Simulation summary

1. Al$_{2}$YLaO$_{6}$ (space group P4/mmm), at 7.5 GPa: GGA-PBE (remark: doubtful) hole mass (harmonic mean over directions) 0.855 m_e
2. silicon: GGA-PBE Poisson's ratio (Hill average) 0.215, Vickers hardness (empirical estimate) 9.465 GPa, longitudinal speed of sound in a polycrystal 8.695 km/s, transverse speed of sound in a polycrystal 5.242 km/s, elastic Debye temperature 631.1 K [lab value: Poisson's ratio 0.22 (polycrystal, polysilicon), microindentation hardness 11.27 GPa, longitudinal speed of sound 8600 m/s, transverse speed of sound 5.34 km/s, Debye temperature 630 K]
3. Hf3TiS8 (space group P-4m2): vdW-DF-cx mean electron mass 0.18 electron masses
4. ordered Hf$_{0.6}$Zr$_{0.4}$C (space group C2/m), +1.6% uniaxial strain along [001]: GGA-PBE volume 13 Å³ per atom
5. TaBaPO$_{2}$ (space group P4/mmm): TPSS density of states within about 0.2 eV of the Fermi level 0.181 states/eV per atom
6. Zr3Nb2WN6 (space group Cmmm): r²SCAN density of states within about 0.4 eV of the Fermi level 0.442 states/eV per atom
7. BiSbS3 (space group R3m): MACE-MPA-0+D3(BJ) (machine-learned potential) (remark: without LO-TO splitting) top optical phonon 277 cm⁻¹
8. Nb$_{3}$CN$_{2}$ (space group P$\bar{3}$m1), -1.2% biaxial strain in the (0001) plane: GGA-PBEsol volume 11 Å³ per atom
9. SnTi$_{2}$SrO$_{6}$ (space group P4/mmm), at 4.5 GPa: GGA-PBEsol volume 12 Å³ per atom
10. In2Ga2P3Sb (space group Pm): SevenNet-0 (machine-learned potential) shear modulus (Hill average) 20.37 GPa, Young's modulus (Hill average) 53.87 GPa
11. NbTa$_{5}$C$_{6}$ (space group C2/m), +1.6% uniaxial strain along [100]: PET-OMAD-S (machine-learned potential) energy relative to the unstrained cell 2.588 meV/atom, uniaxial stress, positive in tension 4.785 GPa
12. InCuOS (space group R3m): GGA-PBEsol density of states within about 0.2 eV of the Fermi level 0.253 states/eV per atom, mean Fermi velocity 3.540 10⁵ m/s